transition-state theory on r2SCAN+rVV10 run on amorphous SiO2, one HCl molecule, at one cell's bottleneck, in a ring of 7 Si and 7 O atoms, centred 2.1 Å from the nearest atom of the undisturbed glass, closest contact H to O 2.06 Å (remark: not checked against measurements; a learned potential made the glass; uncertain by an order of magnitude or more; a real film may be far more permeable) finished: log10 of the permeability in mol/(m s Pa) (that cell's, dilute gas, 200 °C) = -27.0, log10 of the permeability in mol/(m s Pa) (that cell's, dilute gas, 400 °C) = -23.5, log10 of the permeability in mol/(m s Pa) (that cell's, dilute gas, 900 °C) = -19.8
transition-state theory on r2SCAN+rVV10 run on amorphous Si4O5N2, one Kr atom (remark: not checked against measurements; a learned potential made the glass; uncertain by an order of magnitude or more; a real film may be far more permeable) finished: log10 of the permeability in mol/(m s Pa) (dilute gas, 25 °C, median over 5 cells) = -65.8, log10 of the permeability in mol/(m s Pa) (dilute gas, 200 °C, median over 5 cells) = -46.7, log10 of the permeability in mol/(m s Pa) (dilute gas, 400 °C, median over 5 cells) = -37.0, log10 of the permeability in mol/(m s Pa) (dilute gas, 900 °C, median over 5 cells) = -27.2